Computed values

Formula	System	Method	Remark	Nuclear stopping cross section per target atom at a projectile energy of 115 eV [eV Å²]	Nuclear stopping cross section per target atom at a projectile energy of 345 eV [eV Å²]	Nuclear stopping cross section per target atom at a projectile energy of 1149 eV [eV Å²]	Nuclear stopping cross section per target atom at a projectile energy of 3447 eV [eV Å²]
isolated neutral F–Te atom pair	F → Te (at rest), vs. E_lab, classical scattering on the repulsive part of V(r), lowest state found	scalar-relativistic r2SCAN	not checked against measurements	84.1	154	251	350